Al1 Mg2 Na1 Te4 [Pmn21, no. 31] by r2SCAN+rVV10 => calculated E_g^dir (with SOC) 2.74 eV
Cl6 Cu1 Fr1 [P-1, no. 2] by r2SCAN+rVV10 shifted to the HSE06 gap => index of refraction at 19° to the b-axis for a wavelength of 589 nm 1.64, refractive index at 589 nm at 46° to the c axis 2.11, real part of the refractive index at 589 nm with the electric field 44° off the a axis 2.31
NiSiF6 [P-31c] by r2SCAN+U => electric field gradient V_zz at F 15.0 ×10²¹ V/m², asymmetry parameter of the electric field gradient at F 0.23
Co2TaGa [Fm-3m] by r2SCAN meta-GGA => ħω_p 3.27 eV, rms electron group velocity at E_F 5.37 ×10⁵ m/s, ρ_0 × λ 25.1 ×10⁻¹⁶ Ω m², current spin polarization 100 %